{"compound": "3C-SiC", "system": "point defect Co_{Si}, 3C polytype, charge -1, spin 2, about D2d symmetry, nucleus: Si with 4 C at 1.88 to 1.89 Å, 6.16 Å from the atom with the most spin, mean of 4 alike", "method": "HSE06", "remark": "the isotropic part lacks core polarization", "²⁹Si isotropic hyperfine coupling constant [MHz]": -0.43, "axial spin-dipolar term b of the ²⁹Si A-tensor (A∥ = a_iso + 2b) [MHz]": -0.14}
{"compound": "c-Si", "system": "In_{Si}–S_{Si}, charge 0, spin 1/2, about C3v symmetry, nucleus: Si with 4 Si at 2.35 to 2.36 Å, 5.86 Å from the atom with the most spin, mean of 3 alike", "method": "DD-PBE0 on HSE06 geometries", "remark": "probably depends on the cell's size; the isotropic part lacks core polarization", "²⁹Si isotropic hyperfine coupling constant [MHz]": -16.9, "axial spin-dipolar term b of the ²⁹Si A-tensor (A∥ = a_iso + 2b) [MHz]": -0.29}